When AlInTe3 quintuple layer of α-In2Se3 type (Te-In-Te-Al-Te from the top) (AbBaC-stacked and polar, not strained to the reference, which is the polar form with its tetrahedral metal below) is calculated with DFT (LDA) (remark: not checked against measurements; the gap closes away from the polar form, so it's sensitive to the k-mesh), the total energy minus that of the polar structure is 2.85 meV per 5-atom cell. We ran DFT (r2SCAN) on an α-In2Se3-type Ga2SeTe2 monolayer ordered Se-Ga-Te-Ga-Te upward (the polar form is the one with its fourfold metal below, in a form with one fourfold metal, as in the polar form, but sheared, on the polar form's lattice) (remark: not checked against measurements; rough, as the gap is nearly or fully closed; the gap closes away from the polar form, so it's sensitive to the k-mesh; the polar form is unstable) and found that its total energy minus that of the polar structure is -9.44 meV per 5-atom cell. We ran DFT (r2SCAN) on GaInSe3 quintuple layer of α-In2Se3 type (Se-In-Se-Ga-Se from the top) (AbBaC-stacked and polar, strained to the lattice of the polar form, which has its tetrahedral metal below) (remark: not checked against measurements) and found that its total energy minus that of the polar structure is 5.32 meV per 5-atom cell. We ran r2SCAN+rVV10 on monolayer In2SSe2 in the α-In2Se3 structure with atomic sequence Se–In–S–In–Se from bottom to top (in a form with sixfold metals and the middle anion off-centre, on its own relaxed lattice) (remark: not checked against measurements) and found that its total energy minus that of the polar structure is 27.70 meV per 5-atom cell. When a one-layer AlInS2Se sheet isostructural with α-In2Se3, atomic layers S-Al-Se-In-S counted from the bottom (AbBaC-stacked and polar, strained to the lattice of the polar form, which has its tetrahedral metal below) is calculated with DFT (r2SCAN) (remark: not checked against measurements), the total energy minus that of the polar structure is -12.54 meV per 5-atom cell. We ran r2SCAN+rVV10 on an α-In2Se3-type monolayer of In2S2Se (S-In-Se-In-S from the bottom) (in a form with sixfold metals and the middle anion centred (AbCaB), on its own relaxed lattice) (remark: not checked against measurements) and found that its total energy minus that of the polar structure is -69.44 meV per 5-atom cell. When an α-In2Se3-type monolayer of In2S3 (at -2% biaxial strain, in a form with sixfold metals and the middle anion off-centre, on the polar form's lattice) is calculated with DFT (r2SCAN) (remark: not checked against measurements), the total energy minus that of the polar structure is -38.06 meV per 5-atom cell.